Computed values

DFT-HSE06 predicts that RbBaMoF$_6$ (P$\bar{3}$1c, No. 163) has a calculated least direct gap of 4.13 eV. DFT-HSE06 predicts that RbFeF$_4$ (P4/mmm, No. 123) has a calculated least direct gap of 4.93 eV. DFT-HSE06 gives NiSiF₆ (P3̄1c) a calculated least direct gap of 6.55 eV. DFT-HSE06 gives Ta(O$_2$)F$_5$ (Imm2, No. 44) a calculated least direct gap of 4.86 eV and a calculated band gap with spin-orbit coupling of 4.73 eV. DFT-HSE06 predicts that Na$_2$Mg$_2$WO$_6$ (C2/m, No. 12) has a calculated least direct gap of 4.83 eV, a calculated band gap with spin-orbit coupling of 4.74 eV and a calculated least direct gap with spin-orbit coupling of 4.77 eV. DFT-HSE06 predicts that MgTi$_3$Se$_6$ (P2$_1$/m, No. 11) has a calculated least direct gap of 0.48 eV. DFT-HSE06 gives MgSn$_2$O$_5$ (Cmcm, No. 63) a calculated least direct gap of 3.76 eV, a calculated band gap with spin-orbit coupling of 3.60 eV and a calculated least direct gap with spin-orbit coupling of 3.77 eV. DFT-HSE06 predicts that Zn$_2$(O$_2$)F$_4$ (C2/m, No. 12) has a calculated least direct gap of 4.82 eV.